Simulation summary

* ZrCuAu (P-6m2): r2SCAN quadrupole coupling size (Cu) 34.8 MHz, highest NQR line (Cu) 17.4 MHz
* CaLa$_{2}$Zn$_{2}$ (P4/mbm): r2SCAN quadrupole coupling size (La) 30.9 MHz, highest NQR line (La) 6.13 MHz, field gradient Vzz (Zn) 4.26 ×10²¹ V/m², field gradient's asymmetry (Zn) 0.60, quadrupole coupling size (Zn) 12.6 MHz, highest NQR line (Zn) 3.55 MHz
* FeAgAl$_{2}$ (P4/mmm): r2SCAN quadrupole coupling size (Al) 3.14 MHz, highest NQR line (Al) 0.943 MHz
* HfTi$_{2}$Ga$_{4}$ (I4/mmm): r2SCAN quadrupole coupling size (Ti) 23.6 MHz, highest NQR line (Ti) 5.05 MHz, field gradient Vzz (Ga) -6.41 ×10²¹ V/m², field gradient's asymmetry (Ga) 0.60, quadrupole coupling size (Ga) 26.5 MHz, highest NQR line (Ga) 14.0 MHz
* K$_{2}$OsO$_{2}$Br$_{4}$ (I4/mmm): r²SCAN+rVV10 quadrupole coupling size (O) 5.86 MHz, highest NQR line (O) 1.76 MHz, field gradient Vzz (Br) 42.5 ×10²¹ V/m², field gradient's asymmetry (Br) 0.03, quadrupole coupling size (Br) 317 MHz, highest NQR line (Br) 159 MHz
* MgV$_{2}$Ga$_{4}$ (I4/mmm): r2SCAN quadrupole coupling size (V) 5.77 MHz, highest NQR line (V) 1.24 MHz, field gradient Vzz (Ga) -9.07 ×10²¹ V/m², field gradient's asymmetry (Ga) 0.48, quadrupole coupling size (Ga) 37.5 MHz, highest NQR line (Ga) 19.4 MHz
* Cs3HIBr (P21/m): r²SCAN+rVV10 quadrupole coupling size (I) 24.6 MHz, highest NQR line (I) 6.61 MHz, field gradient Vzz (Br) -0.97 ×10²¹ V/m², field gradient's asymmetry (Br) 0.66, quadrupole coupling size (Br) 7.27 MHz, highest NQR line (Br) 3.89 MHz
* Li$_{3}$GdSb$_{2}$ (P$\bar{3}$m1): r2SCAN quadrupole coupling size (Sb) 13.4 MHz, highest NQR line (Sb) 4.03 MHz
* ZnNiSnF$_{6}$ (P312): r²SCAN+U quadrupole coupling size (Ni) 0.663 MHz, highest NQR line (Ni) 0.331 MHz, field gradient Vzz (Sn) -2.04 ×10²¹ V/m², field gradient's asymmetry (Sn) 0.00, field gradient Vzz (F) -6.96 ×10²¹ V/m², field gradient's asymmetry (F) 0.15
* NaZnP (P4/nmm): r2SCAN quadrupole coupling size (Zn) 2.04 MHz, highest NQR line (Zn) 0.612 MHz, field gradient Vzz (P) 0.062 ×10²¹ V/m², field gradient's asymmetry (P) 0.00
* AlVO4 (Cmcm): r2SCAN quadrupole coupling size (V) 2.87 MHz, highest NQR line (V) 0.616 MHz
* SrPt$_{3}$Al$_{2}$ (P6/mmm): r2SCAN quadrupole coupling size (Al) 7.89 MHz, highest NQR line (Al) 2.37 MHz
* CaMnFeC$_{2}$ (I$\bar{4}$m2): r2SCAN quadrupole coupling size (Mn) 46.7 MHz, highest NQR line (Mn) 14.0 MHz, field gradient Vzz (Fe) 1.30 ×10²¹ V/m², field gradient's asymmetry (Fe) 0.00, field gradient Vzz (C) 1.19 ×10²¹ V/m², field gradient's asymmetry (C) 0.43
* SrIn$_{3}$ (P6$_{3}$/mmc): r2SCAN quadrupole coupling size (In) 46.5 MHz, highest NQR line (In) 7.49 MHz
* Li$_{2}$PbSiSe$_{2}$S$_{2}$ (C2): r2SCAN quadrupole coupling size (S) 17.0 MHz, highest NQR line (S) 8.96 MHz
* ThCr2Si2-type BaPd$_{2}$As$_{2}$: r2SCAN quadrupole coupling size (As) 119 MHz, highest NQR line (As) 59.7 MHz